First-principles data

## LaOSbSe2(100) [P4/nmm, no. 129], t_film = 8.1 Å
DFT-PBE results
average nearest-neighbor distance: 2.483 Å
film thickness (nucleus to nucleus): 6.787 Å
separation of the closest pair of atoms: 2.281 Å

## C49 Si2Zr(001), t_film = 7.3 Å
PET-OMat-S (machine-learned potential) results
specific surface energy: 1.53 J m⁻²

## CO4Si(010) [Cc, no. 9], t_film = 3.9 Å
DFT-PBE results
valence band maximum below the vacuum level: 8.17 eV

## CHf2N4Ti3 [R-3m, no. 166], zirconium dopant on a hafnium site (Zr_Hf), doped with 25% zirconium
SCAN results
near-Fermi-level density of states (DOS, window half-width ≈ 0.4 eV): 0.362 states/eV per atom

## Mo(110), t_film = 6.7 Å
DFT-PBE results
specific surface energy: 2.93 J m⁻²
expt.: Mo (bcc, Im-3m): mean surface energy = 2.2 J/m²

## Hf4N5Nb [R-3m, no. 166]
DFT-r2SCAN results
E_f: -1.84 eV/atom

## In2Ga2As3Sb [Pm]
DFT-PBEsol results
E_f: -0.16 eV/atom

## AlRu2Ta(110) [P4/mmm, no. 123], t_film = 8.7 Å
DFT-PBE results
WF: 4.64 eV

## AlAsBSb(11-20) [R3m, no. 160], t_film = 3.9 Å
revPBE results
computed bandgap: 1.30 eV

## Al5Mo [P6322, no. 182], zinc dopant on an aluminum site (Zn_Al) (site 1 of 3), 1-in-30 replacement
MACE-MPA-0 (machine-learned potential) results
substitution energy E_sub: 0.18 eV

## BiGa, (110) film, ≈11 Å thick, Bi → Sb substitution at the outermost Bi sites
DFT-r2SCAN results
valence band maximum below the vacuum level: 4.48 eV

## Pd(001), t_film = 7.7 Å
DFT-PBE results
remark: doubtful: it includes the strain energy of another functional's geometry
specific surface energy: 1.52 J m⁻²
expt.: Pd (fcc, Fm-3m): mean surface energy = 2.1 J/m²